With HSE06 hybrid DFT, we obtain for the Nb_{Hf}-Sn_{Hf} complex in m-hafnium(IV) oxide (charge 0, spin 1/2, about C1 symmetry, nucleus: O with 1 Nb at 2.16 Å and 3 Hf at 2.16 to 2.26 Å, 2.16 Å from the atom with the most spin) a principal component of A(¹⁷O) with the smallest absolute value of 4.61 MHz, an intermediate-magnitude principal value of the ¹⁷O hyperfine tensor of 5.49 MHz, a ¹⁷O A-tensor eigenvalue of largest magnitude of -7.98 MHz and a core spin-polarisation contribution to A_iso(¹⁷O) of 2.11 MHz.